Simulation summary

When the reaction RuCp2 → C10H9Ru* + H* (by C-H scission; RuCp2 = bis(cyclopentadienyl)ruthenium) on native oxide of tungsten, modeled as amorphous WO$_{3}$ with 4.1 OH per nm² (1.46 nm² of surface per supercell) is calculated with rev-vdW-DF2//r²SCAN+rVV10 (remark: not checked against measurements; one patch of a glass that a learned potential made), the reaction energy (from the separated reactants to the adsorbed products) is 0.38 eV.